Computed values

compound & space group & system & functional & result \\
\hline
CaP2O4F4 & C2/c & - & DFT-r2SCAN & formation energy -2.9 eV/atom \\
SrPtSb-type PtBaAs & - & (11-22) surface plane & DFT-r2SCAN & surface energy 0.7 J/m2 \\
Pr4H & Pm-3m & - & DFT-r2SCAN & formation energy -0.2 eV/atom \\
NaVO2(OH)2 & Pnma & - & DFT-r2SCAN & electronic permittivity by r2SCAN 2.51 \\